{"compound": "amorphous Ga-Zn-O with Ga:Zn = 2:1", "system": "O atom (bonded to 2 Ga and 2 Zn; 3.12 Å from the defect) at an O vacancy (charge 0; the missing O was bonded to 1 Ga and 2 Zn; nearest metals Zn at 1.3 Å, Ga at 1.8 Å, Zn at 2.8 Å, Ga at 3.0 Å and Zn at 3.1 Å)", "method": "HSE06 on r2SCAN geometries", "remark": "such values missed their lab check; a learned potential made the glass; includes a lasting rearrangement of the glass", "quadrupole coupling C_Q of ¹⁷O [MHz]": -2.90}
{"compound": "gaseous Al(MeCp)", "system": "name: (methylcyclopentadienyl)aluminium", "method": "B2GP-PLYP-D3(BJ)//ωB97X-D3(BJ)", "remark": "not checked against measurements", "vertical ionization energy [eV]": 7.75, "adiabatic ionization energy [eV]": 7.43}
{"compound": "gas-phase reaction Cu(dmap)2 → Cu(CH3N(CH2)CH2CH(CH3)O) + Hdmap", "system": "Hdmap: 1-dimethylamino-2-propanol, dmap: 1-dimethylamino-2-propoxide", "method": "RPBE//PBE0-D3(BJ)", "remark": "not checked against measurements", "reaction enthalpy at 298 K [kJ/mol]": 116.4}
{"compound": "CHCCCH2CHCO* dissociation to CHCCCH2CHC* + O* at the (211) surface of rhodium", "method": "rev-vdW-DF2", "C-O distance in the transition state (breaking bond) [Å]": 1.90, "magnitude of the transition state's imaginary frequency (rigid slab) [cm-1]": 443, "net Bader charge on the adsorbate in the transition state [e]": -1.22, "zero-point correction to the forward barrier [eV]": -0.01}
{"compound": "ZnF2(110)", "system": "reaction ZnBr* + F* → Zn vacancy + ZnFBr(g) at a top Zn atom (originally bonded to 5 F), 1.65 nm² surface cell", "method": "rev-vdW-DF2//r2SCAN+rVV10", "remark": "not checked against measurements", "desorption energy of the etch product [eV]": 2.76}
{"compound": "cubic silicon (Si)", "space_group": "Fd-3m", "system": "under uniaxial tension along [100], all other stress components relaxed", "method": "DFT-PBEsol", "true tensile stress (at 15% tensile strain) [GPa]": 19.4, "true tensile stress (at 17.5% tensile strain) [GPa]": 22.0, "true tensile stress (at 20% tensile strain) [GPa]": 24.2, "true tensile stress (at 22.5% tensile strain) [GPa]": 25.4, "true tensile stress (at 25% tensile strain) [GPa]": 25.7, "true tensile stress (at 26.2% tensile strain) [GPa]": 25.3}
{"compound": "bixbyite indium oxide", "system": "indium-site copper, charge -1, spin 1/2, on the In site with 6 O at a mean 2.19 Å, about C2 symmetry, nucleus: O with 3 In at 2.13 to 2.18 Å and 1 Cu at 2.17 Å, 2.17 Å from the atom with the most spin, mean of 2 alike", "method": "r2SCAN on HSE06 geometries", "remark": "in a test radical the isotropic part was over 25% off the all-electron value", "isotropic ¹⁷O hyperfine coupling a [MHz]": -29.6, "axial ¹⁷O hyperfine coupling b (A∥ = a + 2b) [MHz]": -11.2}
{"compound": "4H-silicon carbide", "space_group": "P6_3mc", "system": "complex of a vacancy on the carbon sublattice and silicon-site titanium, 4H polytype, charge -1, spin 1/2, on the hexagonal site of C and the quasi-cubic site of Si, about Cs symmetry, nucleus: Si with 4 C at 1.85 to 1.89 Å, 3.12 Å from the atom with the most spin, mean of 2 alike", "method": "PBEsol on HSE06 geometries", "net spin on the atom (in its Voronoi cell) [electrons]": 0.009}